DFT results

r2SCAN+rVV10 run on ZnMg3Se4 (I-42m, No. 121) finished: total magnetic moment per atom = 0.00 μB per atom
hybrid DFT (HSE06) run on AlCu2Li3Si2S8 (P21, No. 4) finished: total magnetic moment per atom = 0.00 μB per atom
DFT (r2SCAN) run on Hg2Ta2O7 (Imma) finished: total magnetic moment per atom = 0.00 μB per atom
DFT (r2SCAN) run on SrY2Sc2Si2S (P4/mmm) (remark: the magnetic order is undecided) finished: total magnetic moment per atom = 0.15 μB per atom
hybrid DFT (HSE06) run on MnHgCu9RbSb4S13 (P1, No. 1) finished: total magnetic moment per atom = 0.17 μB per atom
DFT (r2SCAN) run on Sr7Ru12O40 (P1, No. 1) finished: total magnetic moment per atom = 0.00 μB per atom
HSE06+D3 run on Li2CdGeSeS3 (Pmn21) finished: total magnetic moment per atom = 0.00 μB per atom
DFT (r2SCAN) run on Rh4Co3Ge (I4/mmm, No. 139) finished: total magnetic moment per atom = 1.16 μB per atom
DFT (r2SCAN) run on Sc2As (Ccce) (remark: the magnetic order is undecided) finished: total magnetic moment per atom = 0.19 μB per atom
r2SCAN+rVV10 run on Bi3Sn2Mo15 (P4/mmm, No. 123) finished: total magnetic moment per atom = 0.00 μB per atom
r2SCAN+rVV10 run on Cu2Pt2Sr5Sb4Cl2 (R-3m, No. 166) finished: total magnetic moment per atom = 0.00 μB per atom
r2SCAN+rVV10 run on germanium selenide (GeSe) (P63mc, No. 186) finished: total magnetic moment per atom = 0.00 μB per atom
DFT (r2SCAN) run on AlCoY2 (P63/mmc, No. 194) (remark: the magnetic order is undecided) finished: total magnetic moment per atom = 0.00 μB per atom
r2SCAN+U run on CrNiMgO4 (P4122, No. 91) (remark: the magnetic order is undecided) finished: total magnetic moment per atom = 0.00 μB per atom
DFT (r2SCAN) run on CuRhAs (P4/nmm, No. 129) finished: total magnetic moment per atom = 0.00 μB per atom
DFT (r2SCAN) run on BaK2Ge4B14N14 (P1, No. 1) finished: total magnetic moment per atom = 0.00 μB per atom
DFT (r2SCAN) run on Zr2Sc3KS6 (P-3m1, No. 164) finished: total magnetic moment per atom = 0.00 μB per atom
DFT (r2SCAN) run on ThGeO (Pmmm, No. 47) finished: total magnetic moment per atom = 0.00 μB per atom
DFT (r2SCAN) run on Al3Fe5B2 (P4/mbm, No. 127) finished: total magnetic moment per atom = 0.00 μB per atom
DFT (r2SCAN) run on InAuS2 (R-3m, No. 166) finished: total magnetic moment per atom = 0.00 μB per atom
hybrid DFT (HSE06) run on PbBi6O20P4 (P-1, No. 2) finished: total magnetic moment per atom = 0.00 μB per atom
DFT (r2SCAN) run on Ca2BaCl6 (P-31m, No. 162) finished: total magnetic moment per atom = 0.00 μB per atom
hybrid DFT (HSE06) run on Zr2N2Se (P-3m1, No. 164) finished: total magnetic moment per atom = 0.00 μB per atom
r2SCAN+U run on Be2NiMnAl2O8 (P21/m) finished: total magnetic moment per atom = 0.00 μB per atom